Simulation summary

Q: What does rev-vdW-DF2 give for β-zirconium chloronitride?
A: The hole mass (harmonic mean over directions) is 0.931 m_e.

Task: estimate the PBE result for orthorhombic Ba3 O9 Sn1 Ti2 (Amm2, #38) (remark: doubtful).
Answer: hole mass (harmonic mean over directions) 1.304 m_e

Q: What does PBEsol give for rhombohedral Cu1 Lu1 O2 (R-3m, #166) (at 1.5 GPa) (remark: doubtful)?
A: The hole mass (harmonic mean over directions) is 1.365 m_e.

Q: What does PBEsol give for orthorhombic Ca1 O6 Pb1 Sn2 (Amm2, #38) (remark: doubtful)?
A: The hole mass (harmonic mean over directions) is 1.496 m_e.

Task: estimate the GLLB-SC result for trigonal Ba2 N2 O12 Si6 Sr1 (P3, #143) (at 3 GPa).
Answer: hole mass (harmonic mean over directions) 2.209 m_e

Q: What does PBE give for monoclinic La1 O7 Sc1 Si2 (C2, #5) (-3% biaxial strain in the (001) plane, other dimensions held)?
A: The hole mass (harmonic mean over directions) is 1.562 m_e and the mean in-plane stress, positive in tension is -10.14 GPa.

Task: estimate the vdW-DF-C09 result for orthorhombic Se1 Te2 Zn3 (C222, #21).
Answer: hole mass (harmonic mean over directions) 0.202 m_e and energy relative to the I-4m2 order 0.041 meV/atom

Q: What does PBEsol give for trigonal ordered W0.5Mo0.5Te2 (P-3m1, #164) (+0.8% biaxial strain in the (0001) plane)?
A: The hole mass (harmonic mean over directions) is 1.281 m_e.

Task: estimate the LDA result for hexagonal InGaO3 (P63/mmc) (-4.5% biaxial strain in the (11-20) plane).
Answer: hole mass (harmonic mean over directions) 1.557 m_e and mean in-plane stress, positive in tension -11.78 GPa

Task: estimate the PBE result for monoclinic indium metaphosphate (InP3O9) (Cc, #9) (remark: doubtful).
Answer: hole mass (harmonic mean over directions) 3.448 m_e

Q: What does mBJ give for cubic Ge2 O6 Ta1 Y1 (Fm-3m, #225) (on the lattice of ScGe2TaO6)?
A: The hole mass (harmonic mean over directions) is 0.519 m_e.

Task: estimate the r2SCAN result for cubic Al1 La1 O6 Pb1 Zr1 (F-43m, #216).
Answer: hole mass (harmonic mean over directions) 0.879 m_e

Q: What does LDA give for antiferrodistortive strontium titanium trioxide (-3% biaxial strain in the (001) plane, other dimensions held) (remark: doubtful)?
A: The hole mass (harmonic mean over directions) is 3.734 m_e.

Q: What does WC+SOC give for a sheet of ScTeI?
A: The hole mass (harmonic mean over directions) is 0.312 m_e.

Task: estimate the vdW-DF-cx result for α-trisilicon tetranitride (+0.8% biaxial strain in the (0001) plane).
Answer: hole mass (harmonic mean over directions) 1.311 m_e

Q: What does LAK give for pyrochlore Y2Ge2O7 (Fd-3m) (+1.2% uniaxial strain along [111]) (remark: doubtful)?
A: The hole mass (harmonic mean over directions) is 1.643 m_e.

Task: estimate the LDA result for monoclinic ordered Mg0.25Cd0.5Hg0.25Te (Pm, #6).
Answer: hole mass (harmonic mean over directions) 0.133 m_e

Task: estimate the LDA result for trigonal ordered W0.5Mo0.5Se0.75Te1.25 (P3m1, #156) (remark: doubtful: the gap is so narrow that the bands may be inverted).
Answer: hole mass (harmonic mean over directions) 0.715 m_e

Q: What does GLLB-SC give for perovskite caesium cadmium fluoride (+2.4% uniaxial strain along [001]) (remark: doubtful)?
A: The hole mass (harmonic mean over directions) is 0.926 m_e.

Q: What does PBE give for tetragonal K1 Mg1 Sb1 (P4/nmm, #129) (-1.5% biaxial strain in the (110) plane) (remark: doubtful)?
A: The hole mass (harmonic mean over directions) is 0.524 m_e.

Task: estimate the LDA result for ScGa2AlN4 (Cm).
Answer: hole mass (harmonic mean over directions) 2.154 m_e

Q: What does AM05 give for tetragonal hafnium(IV) oxide (+1.5% biaxial strain in the (001) plane) (remark: doubtful)?
A: The hole mass (harmonic mean over directions) is 1.633 m_e.

Q: What does PBE give for monoclinic ordered Hf0.5Ti0.5O2 (Cm, #8) (remark: doubtful)?
A: The hole mass (harmonic mean over directions) is 4.309 m_e.

Q: What does r2SCAN give for trigonal ordered Mg0.25Cd0.25Zn0.5S (P3m1, #156) (+1.5% biaxial strain in the (0001) plane)?
A: The hole mass (harmonic mean over directions) is 0.584 m_e, the energy relative to the unstrained cell is 3.564 meV/atom and the mean in-plane stress, positive in tension is 1.718 GPa.